{"compound": "an extra Ag atom in amorphous Al3O3N", "system": "charge +2, mean over cells' lowest sites", "method": "DFT (r2SCAN)", "remark": "a learned potential made the glass; charge or spin leaves the guest in some cells", "Bader charge of Ag [e]": 0.56, "net spin moment [μB]": 1}
{"compound": "cubic RuTi", "space_group": "Pm-3m, no. 221", "system": "vacancy-mediated Ag diffusion, substitutional on the Ru site, paired with V_Ru", "method": "DFT (r2SCAN)", "Bader charge of Ag (in the lowest state) [e]": -1.00, "magnetic moment of Ag (in the lowest state) [μB]": 0, "relaxation volume (in the lowest state) [Å³]": 0.5, "shortest Ag-Ti distance (in the lowest state) [Å]": 2.69, "shortest Ag-Ru distance (in the lowest state) [Å]": 3.04}
{"compound": "added Ag atom in a-HfSiO4", "system": "charge state +2, averaged over the lowest-energy site in each cell", "method": "DFT (r2SCAN)", "remark": "a learned potential made the glass", "Bader charge of Ag [e]": 1.07, "net spin moment [μB]": 1}
{"compound": "hexagonal palladium silicide", "space_group": "P-62m, no. 189", "system": "diffusion of interstitial Ag", "method": "DFT (r2SCAN)", "Bader charge of Ag (in the lowest state) [e]": -0.05, "magnetic moment of Ag (in the lowest state) [μB]": 0, "relaxation volume (in the lowest state) [Å³]": 20.1, "shortest Ag-Si distance (in the lowest state) [Å]": 2.55, "shortest Ag-Pd distance (in the lowest state) [Å]": 2.61}